DFT results

We ran r2SCAN+D3(BJ)-ATM on the (001) surface of orthorhombic B3 N1 Ti3 in Cmcm (7.5 Å film) and found that its surface energy per unit area is 3.68 J m⁻².